Computed values

formula & symmetry & case & theory & remark & result \\
\hline
Hf2NbTl & Cmcm, #63 & - & HISS & - & calculated band-gap energy 0.0 eV \\
MnGaGe & P4/nmm, #129 & +2% biaxial strain in the (001) plane & PBEsol & - & ε_⊥ (normal to the (001) plane) -1.173 % \\
UCuP2 & P4/nmm & - & HSE06 & doubtful: it includes the strain energy of another functional's geometry & formation energy -0.9 eV per atom \\
Au4In3Sb & Fmmm, #69 & - & v2-sregTM & - & density of states within about 0.4 eV of the Fermi energy 0.392 states/eV per atom \\
NaGeBiTe3 & P3m1, #156 & +2% uniaxial strain along [0001], other dimensions held & SCAN & - & electron band mass 0.18 m₀ \\
WMo2Se6 & P-6m2, #187 & -1.5% biaxial strain in the (0001) plane & PET-OMAD-S+D3(BJ) (machine-learned potential) & - & average volume per atom 19 Å^3/atom \\
brownmillerite-type Sr2In2O5 & - & +1.6% biaxial strain in the (100) plane & PBE0 & - & calculated minimum direct band gap 3.028 eV \\
Pt4CoAl5 & P4/mmm & +1.5% shear strain between [001] and [100] & HSE06 & - & calculated band-gap energy 0.0 eV \\
Ti2Mo2Ru & I4/mmm, #139 & -1.2% uniaxial strain along [100] & LDA & - & density of states within about 0.2 eV of the Fermi energy 0.492 states/eV per atom \\
BaSnCu2P2 & P-3m1, #164 & - & HSE06 & - & calculated band-gap energy 0.0 eV \\
Pb2Cd2SeTe3 & I4/mmm, #139 & on the lattice of Sn2Cd2SeTe3 & HSE06 & - & calculated band-gap energy 0.0 eV \\
Ba2GeTe3 & P-3m1 & on the lattice of Ba2SnTe3 & PBEsol & - & c33 49.46 GPa; c44 26.50 GPa; VRH Poisson's ratio 0.240; aggregate compressional wave velocity V_P 3.197 km/s; transverse wave speed c_T in a polycrystalline solid 1.870 km/s; Debye temperature from elastic constants 183.0 K \\
LaIn2BiSe4 & P2/m, #10 & +2.4% biaxial strain in the (010) plane & PBEsol & - & elastic strain energy 7.233 meV/atom; direction-averaged in-plane stress σ_ip (positive for tension) 1.641 GPa \\
ordered WSe1.25Te0.75 & P3m1, #156 & +2% biaxial strain in the (0001) plane & PET-OMat-S+D3(BJ) (machine-learned potential) & - & elastic strain energy 10.23 meV/atom; direction-averaged in-plane stress σ_ip (positive for tension) 3.717 GPa \\
CaAgCl4 & I4/mcm, #140 & - & r2SCAN & - & density of states within about 0.4 eV of the Fermi energy 0.367 states/eV per atom \\
Ni7Cu2 & P-62m, #189 & - & HSE06 & doubtful & formation energy 0.0 eV per atom \\